Computed values

formula	case	functional	remark	lowest-energy charge state with the Fermi level at the valence-band maximum of orthorhombic Hf0.5Zr0.5O2 [e]	q_stable at E_F = E_CBM of orthorhombic Hf0.5Zr0.5O2 [e]
an O vacancy near the interface of orthorhombic Hf0.5Zr0.5O2(100) on amorphous Al2O3	4.6 Å into the orthorhombic Hf0.5Zr0.5O2 from interface 2, at a site bonded to 1 Hf + 2 Zr	TASK	one site in one model; shallow levels aren't counted	2	-2